Simulation summary

## ordered Ge0.75Si0.25 [#115], (001) in-plane biaxial strain of +3%
PBE results
energy relative to the unstrained structure: 15.50 meV atom⁻¹
average in-plane normal stress (+ tensile, − compressive): 3.417 GPa

## rock-salt ScS, (111) in-plane biaxial strain of +2%
PBEsol results
cell parameter a: 5.181 Å
volumetric mass density: 3.683 g/cm^3
average nearest-neighbor distance: 2.590 Å
min. S–1NN distance: 2.590 Å
longest S bond length in the first coordination shell: 2.590 Å
strain perpendicular to the (111) plane: -2.064 %
measured: unstrained ScS (Fm-3m): density 3.59 g/cm³ (pycnometry); unstrained ScS (NaCl type, Fm-3m): a = 5.19 Å (298 K)